DFT results

crystal	space group	case	functional	result
LaMgPt2Ga2	P-3m1	-	r²SCAN	electric field gradient V_zz at Pt 19.8 ×10²¹ V/m²; η_Q(Pt) 0.00
CaMgAuAl	Cmc21	197Au Mössbauer spectroscopy	r²SCAN	Mössbauer quadrupole splitting of gold 2.42 mm/s; electric field gradient V_zz at Au 22.7 ×10²¹ V/m²; η_Q(Au) 0.17